formula  theory  remark  result
non-crystalline C (mass density 2.729 g cm⁻³)  r2SCAN+rVV10  a learned potential made the glass  Young's modulus (Y) 481 GPa; mean number of nearest neighbours 3.39; bond length (mean) 1.502 Å; formation energy per atom (E_form) 0.632 eV/atom; hydrostatic pressure 0.58 GPa
non-crystalline Si17C29O10H44 (mass density 2.329 g cm⁻³)  r2SCAN+rVV10  a learned potential made the glass  Young's modulus (Y) 139 GPa; bond length (mean) 1.744 Å; formation energy per atom (E_form) -0.411 eV/atom; hydrostatic pressure 12 GPa